Calculated properties

| Formula | System | Theory | Remark | Result |
|---|---|---|---|---|
| pre-reactive complex for gas-phase ligand exchange between MoCl₄ and SiH(CH₃)₃ to form MoHCl₃ and SiCl(CH₃)₃ | in the S = 1 spin state | PBE0-D3(BJ)//ωB97X-D3(BJ) | not checked against measurements | enthalpy at 298 K relative to the separated reactants -45.1 kJ/mol |
| amorphous Al₂O₃ surface bearing 7.2 OH groups per nm² | reaction O-H* + Ru(C6H6)(chd) → O-Ru(chd)(C6H6·H)* (Ru(C6H6)(chd) = (benzene)(1,3-cyclohexadiene)ruthenium), cell footprint 1.11 nm² | ωB97M-V//r2SCAN+rVV10 | r2SCAN+rVV10 missed its lab check on barriers; a lower path may exist; includes a surface proton's move; one patch of a glass that a learned potential made; the slab has a lower form | activation barrier (from the adsorbed state) 2.45 eV |
| polar orthorhombic (Pca21) Hf0.5Zr0.5O2 with Ba on 3.12% of the cation sites and compensating vacancies on 1.56% of the O sites | (001) film at -3% biaxial strain, one quasi-random Zr16Hf15BaO63 cell, single domain, axis 1 the long one and 3 along the polarization as counted from fluorite | GGA-PBEsol | not checked against measurements | piezoelectric constant e31 -0.58 C/m²; piezoelectric constant e32 -1.91 C/m²; piezoelectric constant e15 0.02 C/m²; piezoelectric constant e24 0.83 C/m² |
| RhSi(011) surface process RhCl(CO)₂* + SiH₃* → Rh(CO)₂* + SiH₃Cl* (terminating layer Si, MnP-type crystal, axis order b < a < c) | - | optB88-vdW//rev-vdW-DF2 | this method puts whole depositions too far uphill | reaction energy (each species adsorbed separately) 0.42 eV |